DFT results

At the DFT (PBEsol) level, Sn₃RuY₃Ge₂ (space group P-62m, no. 189) shows a formation energy of -0.69 eV/atom.
At the optB88-vdW level, wurtzite CdSe (space group P63mc) (+1.2% uniaxial strain along [1-100]) shows a mean electron effective mass of 0.05 m_e. When unstrained CdSe (P63mc) is measured, the electron mass is 0.13 m_e (mean value).
According to SevenNet-0 (machine-learned potential), Cs2CeI6 (space group P-3m1) has a volume of 50.8 Å³/atom.
According to HSE06 hybrid DFT, ZnCd₃S₄ (space group R-3m, no. 166) (at a pressure of 12 GPa) has an onset of strong absorption (10 per μm) of 3.907 eV, a reflectance at 589 nm of 23.39 %, a refractive index at 589 nm of 2.873, an extinction coefficient at 589 nm of 0.008, a refractive index at 193 nm of 2.023 and an extinction coefficient at 193 nm of 2.716.
According to MACE-MPA-0 (machine-learned potential), ErTi3N4 (space group P63/mmc) (remark: without LO-TO splitting) has a highest zone-center phonon frequency of 595 cm-1.
At the r2SCAN meta-GGA level, TiVO4 (space group I-4m2) (-0.75% biaxial strain in the (001) plane) shows a density of states within about 0.2 eV of the Fermi level of 0.535 states/eV per atom, a spin polarisation near the Fermi level of 99.98 %, a largest spin moment on one atom of 1.048 μB, an energy relative to the unstrained cell of 1.278 meV/atom and a mean in-plane stress, positive in tension of -2.260 GPa.
According to v2-sregTM, V₂Mo₂STe₇ (space group P3m1, no. 156) has a net magnetic moment of 0.16 μB/atom.
At the DFT (PBEsol) level, MoMg₂S₅ (space group Cmcm, no. 63) (at a pressure of 15 GPa) shows a density of states within about 0.4 eV of the Fermi level of 0.384 states/eV per atom.
At the TASK level, BiCdBaF (space group P4/nmm, no. 129) shows a computed smallest direct gap of 0.826 eV.
At the r2SCAN meta-GGA level, Cu₅Cr (space group Cm, no. 8) shows a net magnetic moment of 0.00 μB/atom.
According to HISS, AlCu₂Pt₃ (space group Cmmm, no. 65) has a volume of 13.6 Å³/atom.
According to r2SCAN meta-GGA, Al₆P₃AsSb₂ (space group P3m1, no. 156) (using the Ga₆P₃AsSb₂ cell parameters) has a bulk modulus of 76 GPa.